Formula & Symmetry & Method & Intensity reflection coefficient at 450 nm [%] & Intensity reflection coefficient at 550 nm [%] & Intensity reflection coefficient at 633 nm [%] & Intensity reflection coefficient at 650 nm [%] \\
\hline
Au4Ga4Y3 & #71 & r2SCAN meta-GGA & 45 & 50 & 55 & 56 \\
Co5Fe4 & #139 & r2SCAN meta-GGA & 50 & 50 & 53 & 54 \\
ZrTa3C4 & I4/mmm & r2SCAN meta-GGA & 25 & 38 & 59 & 63 \\
NbSi10W4 & #139 & r2SCAN meta-GGA & 52 & 47 & 44 & 43 \\
D03 Fe3Ge & - & r2SCAN meta-GGA & 51 & 63 & 62 & 63 \\
Mg2Sc4Y & #65 & r2SCAN meta-GGA & 47 & 51 & 56 & 57 \\
Sr2Pd3Sb & R-3m & r2SCAN meta-GGA & 48 & 54 & 53 & 52 \\
Y2PdAl3 & P63/mmc & r2SCAN meta-GGA & 46 & 54 & 54 & 54 \\
Ag3Au4 & #139 & r2SCAN meta-GGA & 52 & 74 & 88 & 90 \\
orthorhombic Np & - & r2SCAN meta-GGA & 62 & 64 & 65 & 65 \\
AmCe2O6 & #164 & r2SCAN meta-GGA & 30 & 20 & 18 & 19 \\
RhPt3Ge4 & Pm & r2SCAN meta-GGA & 53 & 50 & 48 & 48 \\
Y2Pt4Zn5 & Fmmm & r2SCAN meta-GGA & 45 & 53 & 59 & 61 \\
PtAu2Ga6 & Immm & r2SCAN meta-GGA & 58 & 54 & 67 & 69 \\
Ir3Ni & #12 & r2SCAN meta-GGA & 71 & 75 & 76 & 76 \\
Y2ScPdGa3Ge2 & Amm2 & r2SCAN meta-GGA & 56 & 50 & 53 & 53 \\